Simulation summary

amorphous In2O3, metal with a share of the trapped electrons at an O vacancy (charge 0) by LAK on r²SCAN geometries (remark: such values missed their lab check, which had only other elements; a learned potential made the glass; most sites may ionize in a larger cell; some sites aren't minima in HSE06; some sites include a lasting rearrangement of the glass) => size of the quadrupole coupling C_Q of ¹¹⁵In (mean over 21 sites where that is In) 208 MHz, size of the quadrupole coupling C_Q of ¹¹⁵In (lowest of 21 sites where that is In) 81 MHz, size of the quadrupole coupling C_Q of ¹¹⁵In (highest of 21 sites where that is In) 398 MHz, scatter (1σ) of the size of the quadrupole coupling C_Q of ¹¹⁵In (over 21 sites where that is In) 72 MHz, size of the quadrupole coupling C_Q of ¹¹⁵In (mean over the 4 sites where it's bonded to 3 O) 272 MHz, size of the quadrupole coupling C_Q of ¹¹⁵In (mean over the 11 sites where it's bonded to 4 O) 191 MHz
amorphous InGaZnO4, metal with a share of the trapped electrons at interstitial H (charge -1; with two electrons trapped on metals) by r²SCAN (remark: such values missed their lab check, which had only other elements; a learned potential made the glass; some sites may ionize in a larger cell; some sites aren't minima in HSE06; most sites include a lasting rearrangement of the glass; most sites are probably less stable than at charge +1) => size of the quadrupole coupling C_Q of ¹¹⁵In (mean over the 32 sites where it's bonded to 4 O) 268 MHz, size of the quadrupole coupling C_Q of ¹¹⁵In (mean over the 14 sites where it's bonded to 5 O) 208 MHz
amorphous 4:2:3 indium-gallium-zinc oxide, nearest metal to an H on metal at an O vacancy holding one H (charge -1; with two electrons trapped on metals) by r²SCAN (remark: such values missed their lab check, which had only other elements; a learned potential made the glass; most sites may ionize in a larger cell; some sites include a lasting rearrangement of the glass; most sites are probably less stable than at charge +1) => size of the quadrupole coupling C_Q of ¹¹⁵In (mean over 5 sites where that is In) 209 MHz, size of the quadrupole coupling C_Q of ¹¹⁵In (lowest of 5 sites where that is In) 153 MHz, size of the quadrupole coupling C_Q of ¹¹⁵In (highest of 5 sites where that is In) 302 MHz, scatter (1σ) of the size of the quadrupole coupling C_Q of ¹¹⁵In (over 5 sites where that is In) 58 MHz
amorphous In-Ga-Zn oxide (In:Ga:Zn = 5:1:3), metal atom (of those within 4 Å) whose 1s level changes most at interstitial H (charge +1) by LAK on r²SCAN geometries (remark: such values missed their lab check, which had only other elements; a learned potential made the glass; some sites include a lasting rearrangement of the glass) => size of the quadrupole coupling C_Q of ¹¹⁵In (mean over 8 sites where that is In) 216 MHz, size of the quadrupole coupling C_Q of ¹¹⁵In (lowest of 8 sites where that is In) 78 MHz, size of the quadrupole coupling C_Q of ¹¹⁵In (highest of 8 sites where that is In) 355 MHz, scatter (1σ) of the size of the quadrupole coupling C_Q of ¹¹⁵In (over 8 sites where that is In) 100 MHz, size of the quadrupole coupling C_Q of ¹¹⁵In (mean over the 5 sites where it's bonded to 5 O) 278 MHz, size of the quadrupole coupling C_Q of ¹¹⁵In (mean over the 3 sites where it's bonded to 6 O) 112 MHz